Computed values

| Compound | Space group | Functional | Remark | Result |
|---|---|---|---|---|
| GaAl$_3$N$_4$ | R$\bar{3}$m | PET-MAD-S 1.6 (machine-learned potential) | - | volume 8.5 Å³/atom |
| Sr2SCl2 | R-3m | PET-OMAD-S+D3(BJ) (machine-learned potential) | - | lowest optical phonon at the zone centre (negative if imaginary) 76.04 cm⁻¹ |
| In$_2$SSe$_2$ | Cm | PBEsol | doubtful | static permittivity 13.1 |
| RbICl$_2$ | R$\bar{3}$m | PBEsol | - | mean electronic relative permittivity 3.482; long-wavelength refractive index (mean over directions) 1.866; birefringence (extraordinary less ordinary index) 0.497 |